According to DD-PBE0 on HSE06 geometries, the Si–Si complex (Si_Hf–Si_Hf) in o-HfO2 (Pca21) (charge -1, spin 1/2, about C1 symmetry) (remark: this charge is never the stable one; the electron may be partly the host's own) has a total hafnium spin population of 0.03 electrons, a total oxygen spin population of 0.35 electrons and a total silicon spin population of 0.62 electrons.
At the DFT (PBEsol) level, the band of the Ru-C stretch of C bonded to O and Ru (mixed with the skeletal bend at C bonded to O and Ru; skeletal bend at Ru bonded to six C and O; one mode per cell) at the reacting site after the step Ru(chd)(CO)3 → Ru(chd)(CO)2* + CO (chd = 1,3-cyclohexadiene) on (0001)-oriented α-Al2O3 with a hydroxylated surface (15.3 bridging OH sites/nm²) (1.4 nm² cell) (remark: the product may have lower forms) shows an average interatomic distance in the bonds that stretch of 1.866 Å.
According to PBEsol on rescaled r2SCAN geometries, an additional N atom in a-W36Si14N50 (mean over cells, without zero-point energy) (remark: not checked against measurements; an unconverged hop may be higher; one hop may have a higher saddle; leaves out a cell with no converged saddle; exchange with the host's own atoms wasn't searched, and may be easier; for H in metallic glasses such barriers are mostly above the measured ones; a learned potential made the glass) has a per-atom activation energy of the permeation coefficient with N2 gas as the reference state of 1.75 eV and an E_a for diffusion of 3.40 eV.
According to HSE06 hybrid DFT, a regular Ga atom (as a self-trapping site) near the interface of amorphous SiO2 on amorphous InGaZnO4 (2.0 Å into the amorphous InGaZnO4 from interface 1, at a site bonded to 4 O, Fermi level at the VBM of amorphous InGaZnO4) (remark: one site in one model; not checked against measurements) has a formation energy referenced to the neutral as-built site, charge state 0 of 0.00 eV.
At the TASK level, interstitial O near the interface of amorphous ZrO2 on amorphous Al2O3 (4.4 Å into the amorphous ZrO2 from interface 2, bonded to 2 O + 1 Zr at charge +2, bonded to 3 Zr at charge -2) (remark: one site in one model; the glass itself may hold the carrier; the same calculation in HSE06 missed its lab check) shows a +1/0 CTL referenced to the VBM of amorphous ZrO2 of 0.43 eV.
According to r2SCAN + harmonic transition-state theory, I migration by the interstitial mechanism in TiSi2 (Fddd) (at rest I takes a site of Si and pushes that atom out, with a the shortest axis and c the longest, in the fastest direction, along [001]) (remark: not checked against measurements; the small cell strains the interstitial, raising its energy; the small cell strains the saddle, raising its energy; one saddle of the network is mostly a move of host atoms, with an assumed prefactor; one hop wasn't confirmed by a DFT saddle, so a barrier may be higher; most of the impurity would be trapped at vacancies, so a measured diffusivity would be lower) has a log10 of the diffusion coefficient in m²/s at 100 °C of -46.6, a log10 of the diffusion coefficient in m²/s at 400 °C of -28.6, a log10 of the diffusion coefficient in m²/s at 800 °C of -20.3, an activation energy for diffusion from the Arrhenius slope at 400 °C of 2.98 eV and a base-10 logarithm of the Arrhenius prefactor for diffusion in m²/s at 400 °C of -6.3.
According to r2SCAN ΔSCF on HSE06 geometries, a Ge atom (bonded to 1 N at 1.92 Å and 3 Ge at 2.46 to 2.60 Å; bonded to the added N; 1.9 Å into the Ge from the interface) at a Ge dangling bond (backed by three Ge) with N in place of the Ge (charge 0; 1.2 Å into the Ge from the interface) in a stack of Al2O3/Ge(001) interface (remark: atoms' shifts narrowly missed their lab check; one small model of the interface) has a change in the same atom's Ge 2p binding energy on introducing the defect of 0.44 eV.
At the ωB97M-V//ωB97X-D3(BJ) level, the protonolysis reaction Co(CH2CHCH2)(CO)3 + HN(CH3)2 → Co(N(CH3)2)(CO)3 + CH3CHCH2 in the gas phase shows an Eckart tunneling correction factor at 100 °C for the highest transition state on the triplet path of 6.8, an Eckart tunneling correction factor at 200 °C for the highest transition state on the triplet path of 2.9, an Eckart tunneling correction factor at 300 °C for the highest transition state on the triplet path of 2 and an Eckart tunneling correction factor at 400 °C for the highest transition state on the triplet path of 1.6.
At the r2SCAN on HSE06 geometries level, a substitutional Be impurity at the In site in bixbyite In2O3 (Ia-3) (charge 0, spin 1/2, on the In site with 6 O at a mean 2.19 Å, about C1 symmetry, nucleus: In with 6 O at 2.14 to 2.28 Å, 2.25 Å from the atom with the most spin) (remark: a lower, rearranged state exists) shows an indium-115 quadrupole coupling constant eQV_zz/h of 165 MHz and a Voronoi spin population of the atom of -0.005 electrons.
At the DD-r2SCAN level, the H–Al complex (H_i–Al_Si) in zircon-type ZrSiO4 (in its lowest form at each charge) (remark: not checked against measurements) shows a trap level E_t − E_v (+1/0) of 0.97 eV, a ∂(ε(+1/0) − E_VBM)/∂P of -4 meV/GPa and a d(E_C − E_T)/dp, +1/0 level of 31 meV/GPa.
At the RPBE + harmonic transition-state theory on rescaled r2SCAN geometries and vibrations level, migration of the C interstitial in ZrSi2 (Cmcm) (in the slowest direction, along [010]) (remark: not checked against measurements; the barrier within one plane is at rougher settings; the barrier for three-dimensional diffusion is at rougher settings; one hop wasn't confirmed by a DFT saddle, so a barrier may be higher; most of the impurity would be trapped at vacancies, so a measured diffusivity would be lower) shows a log10 of the diffusion coefficient in m²/s at 100 °C of -25.6, a log10 of the diffusion coefficient in m²/s at 400 °C of -16.8, a log10 of the diffusion coefficient in m²/s at 800 °C of -12.7, an activation energy for diffusion from the Arrhenius slope at 400 °C of 1.47 eV and a base-10 logarithm of the Arrhenius prefactor for diffusion in m²/s at 400 °C of -5.7.
At the r2SCAN ΔSCF on HSE06 geometries level, a Si atom (bonded to 3 Si at 2.34 to 2.38 Å and 1 Sb at 2.62 Å; bonded to the added Sb; 1.0 Å into the Si from the interface) at a Si dangling bond (backed by two O and one Si) with Sb in place of the Si (charge 0; 1.7 Å into the amorphous SiO2 from the interface) in a stack of SiO2/Si(110) interface (remark: atoms' shifts narrowly missed their lab check; one small model of the interface; the frozen core made Si's shifts 12% too large in test molecules) shows a change in the same atom's Si 2p binding energy on introducing the defect of -0.02 eV.
According to transition-state theory on HSE06-D3(BJ)//r2SCAN+rVV10 with a CCSD(T) cluster correction, the reaction O-Si(SiCl3)Cl2* + glycol → O-Si(SiCl3)Cl(OCH2CH2OH)* + HCl (co-reactant's ligand exchange; following O-H* + Si2Cl6 → O-Si(SiCl3)Cl2* + HCl; the grafted Si is bonded to one O of the surface; SiCl3 = trichlorosilyl) on SiO2(101) (α-cristobalite, 4.9 single silanols/nm²) (1.63 nm² cell) (remark: r2SCAN+rVV10 missed its lab check on barriers; a higher saddle may lie on the way) has a base-10 logarithm of the forward reaction rate constant (s⁻¹) from the adsorbed complex at 300 °C of 6.6 and a base-10 logarithm of the forward reaction rate constant (s⁻¹) from the adsorbed complex at 400 °C of 7.5.
According to HSE06 at r2SCAN's lattice, the Ga–C complex (Ga_i–C_O) in monoclinic Ga2O3 (charge +3, at a 3-fold site of O, C1 symmetry) has a d(C–O) at the defect of 1.526 Å.
At the r2SCAN+rVV10 level, the reaction Si-O + HBr → Si-Br + H-O of one molecule with one Si-O bond in OSG (SiCOH) with one methyl group per three Si atoms (modeled as Si30C10O55H30) (at one 1.63 Å bond picked as typical, with the attacked Si bonded to 3 O and 1 C, and the leaving O to 2 Si at an angle of 144° to the bond) (remark: this method missed its lab check on reaction energies; the glass is a bond-switching model; the attacked bond doesn't fully break) shows an overall reaction energy from the free gas molecule and guest-free glass to the product (negative if downhill) of 1.10 eV.
According to HSE06 hybrid DFT, a Sn vacancy in rutile SnO2 (P42/mnm) (net spin 0 μB at charge 0 and 1 μB at charge -1, in a metastable form at charge 0) (remark: the same atoms are lower as another defect; one vibration describes it poorly; such values missed their lab check) has a ħΩ (charge 0, 0/-1 configuration coordinate) of 74 meV and a ħΩ (charge -1, 0/-1 configuration coordinate) of 36 meV.